{"formula": "MnO4Sb", "sg": "Cmmm", "xc": "r2SCAN+U+rVV10", "distance to the next valence band of its spin [eV]": 0.55}
{"formula": "Cl8CuFe2Rb", "sg": "C2/m", "xc": "r2SCAN+U+rVV10", "distance to the next valence band of its spin [eV]": 0.06}
{"formula": "K4FeO4", "sg": "P-1", "xc": "r2SCAN+U", "distance to the next valence band of its spin [eV]": 0.00}
{"formula": "Sr2AlRuO6", "sg": "R-3m", "xc": "r²SCAN", "distance to the next valence band of its spin [eV]": 0.02}
{"formula": "BiCrGeO5", "sg": "P-1", "xc": "r2SCAN+U", "distance to the next valence band of its spin [eV]": 0.04}
{"formula": "AgCa2O6W", "sg": "P1", "xc": "r²SCAN", "distance to the next valence band of its spin [eV]": 0.16}
{"formula": "Cl2I4LiU", "sg": "C2", "xc": "r2SCAN+rVV10", "distance to the next valence band of its spin [eV]": 0.15}
{"formula": "Cl9K3Mn2Sr", "sg": "P-3m1", "xc": "r2SCAN+U+rVV10", "distance to the next valence band of its spin [eV]": 0.00}
{"formula": "AcCs2O6Pu", "sg": "Fm-3m", "xc": "r²SCAN", "distance to the next valence band of its spin [eV]": 0.00}
{"formula": "KNaFe2Br8", "sg": "P-3", "xc": "r2SCAN+U+rVV10", "distance to the next valence band of its spin [eV]": 0.00}
{"formula": "FORu", "sg": "P42/m", "xc": "r²SCAN", "distance to the next valence band of its spin [eV]": 0.00}
{"formula": "Br9K3Mo2", "sg": "P63/m", "xc": "r2SCAN+U+rVV10", "distance to the next valence band of its spin [eV]": 0.00}